First-principles data

Q: What does r2SCAN on HSE06 geometries give for a defect pair of Zn at the Ga position and F at the N position (Zn_Ga–F_N) in gallium mononitride (q = 0, S = 1/2, approximately C1 symmetry) (remark: this charge is never the stable one)?
A: The total spin population on the F atoms is 0.12 electrons, the total spin population on the Ga atoms is 0.49 electrons, the total spin population on the N atoms is 0.37 electrons and the total spin population on the Zn atoms is 0.02 electrons.

Task: estimate the r2SCAN on HSE06 geometries result for a defect pair of La at the Zr position and F at the O position (La_Zr–F_O) in zirconium(IV) silicate (I4_1/amd) (q = -1, S = 1/2, approximate Cs symmetry) (remark: this charge is never the stable one).
Answer: total spin population on the F atoms 0.03 electrons, total spin population on the La atoms 0.00 electrons, total spin population on the O atoms 0.18 electrons, total spin population on the Si atoms 0.02 electrons and total spin population on the Zr atoms 0.77 electrons

Task: estimate the PBEsol on HSE06 geometries result for F on O's site next to interstitial H in HfO2 (Pca21) (charge -1, spin 1/2, on the O site with 3 Hf at a mean 2.10 Å, about C1 symmetry) (remark: this charge is never the stable one; the electron may be partly the host's own).
Answer: total spin population on the F atoms 0.03 electrons, total spin population on the H atoms 0.07 electrons, total spin population on the Hf atoms 0.58 electrons and total spin population on the O atoms 0.30 electrons